Computed values

Measurements on Cu2GeSe3 (Imm2) find a formation enthalpy of -173.9 kJ/mol (298 K, EMF). Calculations on orthorhombic Cu2GeSe3 (#44) with hybrid DFT (HSE06) (remark: doubtful: it includes the strain energy of another functional's geometry) yield a heat of formation of -0.35 eV/atom.
With rVV10, we obtain for TeO2F2 (#25) (on the lattice of WO2F2) a mean density of states in a window of roughly ±0.4 eV centred on EF of 0.151 states/eV per atom and a highest Γ-point phonon frequency of the simulation cell of 729.8 1/cm.
With DFT-LDA, we obtain for Rh3Zn2Sb (#164) (remark: doubtful: it includes the strain energy of another functional's geometry) a heat of formation of -0.42 eV/atom.
With DFT (PBEsol), we obtain for WAu5 (R32) a V/N of 16.7 Å3/atom.
With DFT (r2SCAN), we obtain for Ti3MoCuNi (#139) (+2% biaxial strain in the (110) plane) a cell length a of 4.423 angstrom, a lattice parameter c of 18.08 angstrom, a crystallographic density Dx of 6.798 g/cm3, an average nearest-neighbor distance ⟨dNN⟩ of 2.646 angstrom, a minimum first-shell distance around Cu of 2.655 angstrom and a maximum distance from Cu to its first-shell neighbors of 3.195 angstrom.
Calculations on Li2CdSiS3Te (#8) with DFT (PBEsol) yield a V/N of 22.2 Å3/atom.
With mBEEF, we obtain for η-Ti3N2 (R-3m) (at 15 GPa) a V/N of 10.4 Å3/atom.
Calculations on BaLa2Hg3 (P4/mmm) with PET-OMAD-S (machine-learned potential) yield a Hill-averaged shear modulus GH of 12.30 GPa, a Young's modulus (Voigt–Reuss–Hill average) of 33.74 GPa, an elastic stiffness constant C11 of 50.84 GPa, an elastic stiffness constant C12 of 40.32 GPa, an elastic stiffness constant C13 of 40.10 GPa and an elastic stiffness constant C33 of 52.51 GPa.
Calculations on Ag2ZnVTe4 (#82) with DFT (r2SCAN) yield a crystallographic density Dx of 5.791 g/cm3, an average nearest-neighbor distance ⟨dNN⟩ of 2.642 angstrom, a cell length a of 6.320 angstrom, a lattice parameter c of 12.10 angstrom and an avg. NN distance at the V site (4 neighbors) of 2.583 angstrom.
With DFT (r2SCAN), we obtain for V2Mn3 (#139) (on the lattice of V2Ru3) (remark: doubtful) an average nearest-neighbor distance ⟨dNN⟩ of 2.539 angstrom and an average distance from the Mn site to the atoms in its nearest-neighbour shell of 2.672 angstrom.
Calculations on AgNiGaAl (#99) with DFT (PBEsol) yield a calculated band gap of 0.00 eV.
With PET-MAD-S 1.6+D3(BJ) (machine-learned potential), we obtain for Ca3SeC3 (#65) (+1.5% uniaxial strain along [010]) a V/N of 20.9 Å3/atom.